Ta6Mo (I4/mmm, no. 139) by TM → D(E) averaged from about 0.4 eV below to about 0.4 eV above E_F 1.182 states/eV per atom
ordered GaP0.25As0.5Sb0.25 (P-42m, no. 111), point defect Ge_As, 1 in every 8 substituted by HSE06 → calculated widest band gap in the vicinity of the Fermi level 0.741 eV, calculated ε(lowest unoccupied) − ε(highest occupied) 0.000 eV
ZnNbF6 (R-3), (11-20) surface, 10.5 Å film by HSE06 → calculated minimum vertical band gap 0.313 eV
In3GaAl2Sb6 (P2), neutral In vacancy (site 1 of 2), 24-atom cell, from the pure elements by r2SCAN+D4 → formation enthalpy 2.76 eV
Sr4Mg4GaSn3 (Pm, no. 6) by PET-OMat-S (machine-learned potential) → bulk modulus B_0 34 GPa
Cd4MnS4Se (I-4) by HISS → magnetization M 0.50 μ_B/atom
Tl2HgSnTe4 (I-42m, no. 121) by LDA → calculated band-gap energy 0.00 eV
Au3In3Sn2, (110)-oriented film, ~10 Å thick ({110} of the parent tetragonal lattice), outermost In replaced by Sb by HSE06 → calculated band-gap energy 0.00 eV
AgAl (C2/m, no. 12), point defect Al_Ag^× (next to 8 Ag and 4 Al), 24 atoms per supercell by r2SCAN → D(E) averaged from about 0.4 eV below to about 0.4 eV above E_F 0.262 states/eV per atom
TiRu6Al5 (Cmmm, no. 65) by PET-MAD-S 1.6 (machine-learned potential) → bulk modulus B_0 198 GPa
Ti2C (dititanium carbide) (#141), K dopant on a Ti site, site fraction 1/16 by HSE06 → D(E) averaged from about 0.4 eV below to about 0.4 eV above E_F 0.403 states/eV per atom
MoRu2Al, (110)-oriented film, t ≈ 8 Å, outermost Ru atoms replaced with Cu by HSE06 → D(E) averaged from about 0.2 eV below to about 0.2 eV above E_F 0.417 states/eV per atom
Ba5Bi2O2 (C2/m, no. 12) by PBEsol+D3 (remark: doubtful: it includes the strain energy of another functional's geometry) → formation energy -1.82 eV per atom
Hf4In2BN (P-3m1), (10-10) surface, 11.5 Å film by HSE06 → D(E) averaged from about 0.2 eV below to about 0.2 eV above E_F 0.446 states/eV per atom
ThNiPb (F-43m, no. 216) by LDA (remark: doubtful: the gap is so narrow that the bands may be inverted) → electron band mass 0.24 m_0
CaPtGa5 (P4/mmm, no. 123), point defect Al_Ga (12-fold site), 1 in every 20 substituted by r2SCAN+SOC → energy of substitution 0.07 eV
Na2PbMnCl6 (R3, no. 146), point defect Au_Mn, 1 in every 4 substituted by r2SCAN → lattice parameter along the a axis 6.921 Å, mean dopant-site bond length (CN = 6) 2.615 Å, relative change in volume per atom 0.639 %
Ba2Pt3PdZn4 (P-4m2), neutral H interstitial, 30-atom cell by rMS-RPBEl → D(E) averaged from about 0.4 eV below to about 0.4 eV above E_F 0.344 states/eV per atom
La2Mg5Si3 (P4mm, no. 99) by SCAN+rVV10 → D(E) averaged from about 0.4 eV below to about 0.4 eV above E_F 0.383 states/eV per atom
MnFe5Ni6 (C2/m, no. 12), (100) facet, film 18.2 angstroms in thickness by PBEsol → D(E) averaged from about 0.2 eV below to about 0.2 eV above E_F 0.949 states/eV per atom, electron spin polarization in an energy window around E_F -18.91 %, largest local magnetic moment (spin contribution) 2.844 μ_B
V3S2 (I4/mmm), sheet, 3 layers by rev-vdW-DF2 → D(E) averaged from about 0.2 eV below to about 0.2 eV above E_F 0.643 states/eV per atom
YZrHCl (R3m, no. 160), (11-20) facet, film 5.3 angstroms in thickness by optB88-vdW (remark: doubtful: it includes the strain energy of another functional's geometry) → surface energy γ 0.92 J m-2
Ti8Zn (I4/mmm, no. 139), (100) facet, film 8.6 angstroms in thickness by vdW-DF2 (remark: doubtful: it includes the strain energy of another functional's geometry) → surface energy γ 1.77 J m-2
In2AlP2Sb (Cm) by HSEsol → calculated widest band gap in the vicinity of the Fermi level 1.381 eV, calculated ε(lowest unoccupied) − ε(highest occupied) 1.381 eV